At the r2SCAN ΔSCF on r2SCAN+rVV10 geometries level, a surface Zn atom (bonded to 5 O, and to Cl of the adsorbate; 1.0 Å below the adsorbate-free surface's top heavy atom) beside intact adsorbed BCl3 on hydroxyl-covered wurtzite-type ZnO(0001) bearing 5.6 bridge-bonded OH groups per square nanometer (adsorbate coverage of 0.92 per nm²) (remark: its lab check passed, but had no case like this; the slab has an unscreened polarization field; the slab's own field lowers the top's lines by roughly 0.2 eV against the substrate's; its calibration, in a metal, may not carry over; at best metastable, as a reacted form is lower; a bond of the surface opens) shows an E_B(Zn 2p3/2) (adsorbate-free surface E_vac = 0, calibrated to one experimental line) of 1024.07 eV.